AlSbTi4, slab cut parallel to the (110) plane, ~10 Å thick, indexed on the ordered crystal's axes, outermost Ti replaced by Ta; HSE06; calculated band gap: 0.00 eV
PPd6Sb2(10-10) surface (P-62m, No. 189), 12.0 Å thick film; HSEsol; calculated band gap: 0.00 eV
AlRh2Sc3(101) surface (P4/mmm, No. 123), 12.3 Å thick film; HSE06; calculated band gap: 0.00 eV
Ga2S3 (Cmc21); mBEEF; calculated band gap: 2.25 eV [expt.: Ga2S3 (Cc): band gap = 3.2 eV]
As2CdNa4(11-20) surface (R-3m, No. 166), 7.7 Å thick film; HSE06; calculated band gap: 0.78 eV
Nb4Si3Ta(100) surface (I4/mcm, No. 140), 10.0 Å thick film; HSEsol; calculated band gap: 0.00 eV
Br2Cl4MnTl2 (I4/mmm, No. 139); PBEsol; calculated band gap: 0.59 eV
ScPd5Zn4 (P4/mmm), (110) surface, 9.0 Å film; HSE06; calculated band gap: 0.00 eV
scheelite-type CsTcO4 (I41/a), (001) surface, 7.0 Å film; HSE06; calculated band gap: 5.37 eV
Hg2ORb4(110) surface (C2/m, No. 12), 12.4 Å thick film; PBEsol; calculated band gap: 0.00 eV
AlRu3Sc2 (Cmmm, No. 65); LDA; calculated band gap: 0.00 eV
Co3NiS4Se4 (C2/m, No. 12); HSE06; calculated band gap: 0.00 eV
Pt3S5Se5Ti2 (Cm, No. 8); HSE06+D3(BJ) (remark: doubtful: the cells may differ in a second way, such as a distortion that only some of them made, so their differences needn't come from the stated change); calculated band gap: 0.76 eV
Co2IrPdSi2 (P4mm, No. 99); PBEsol; calculated band gap: 0.00 eV
AsF6In(11-20) surface (R-3, No. 148), 3.8 Å thick film; HSE06; calculated band gap: 5.65 eV
Pd4VW(110) surface (P4/mmm, No. 123), 7.7 Å thick film; N12; calculated band gap: 0.00 eV
pyrochlore lutetium dititanate (Fd-3m, No. 227); DD-r2SCANH; calculated band gap: 4.58 eV
Cu2InZr(110) surface (Fm-3m, No. 225), 9.0 Å thick film; HSE06; calculated band gap: 0.00 eV
Au3BaGe(100) surface (I4mm, No. 107), 9.5 Å thick film; r²SCAN; calculated band gap: 0.00 eV
NbTi2Zn3 (P4/mmm, No. 123); HSE06; calculated band gap: 0.00 eV
FeLaSi2(100) surface (Cmcm, No. 63), 10.3 Å thick film; HSE06; calculated band gap: 0.00 eV
Ti2Cr (I4/mmm), (101) surface, 11.6 Å film; HSE06; calculated band gap: 0.00 eV
PtSe4Te (P-1, No. 2), nanosheet, 1 monolayer; HSE06+D3(BJ); calculated band gap: 1.15 eV
CaIr2NbZn (F222, No. 22); PBEsol+DMFT; calculated band gap: 0.00 eV
Au3La3Mg2Sn(010) surface (Amm2, No. 38), 19.6 Å thick film; HSE06; calculated band gap: 0.00 eV
L12 Pt3Sn; mTASK; calculated band gap: 0.00 eV
Co2Cu5 (Immm, No. 71); HISS; calculated band gap: 0.00 eV
MgZn2SSe2 (Imm2), (010) surface, 10.0 Å film; HSE12; calculated band gap: 3.42 eV
Lu2Au2Sn (P42/mnm), (100) surface, 11.6 Å film; HSE06; calculated band gap: 0.00 eV
lutetium sesquitelluride(010) surface (Fddd, No. 70), 11.9 Å thick film; r²SCAN; calculated band gap: 1.19 eV
NbW2Mo4 (I4mm); r2SCAN+SOC; calculated band gap: 0.00 eV
rhombohedral barium bismuth oxide(11-20) surface (R-3, No. 148), 12.4 Å thick film; HSE06; calculated band gap: 1.75 eV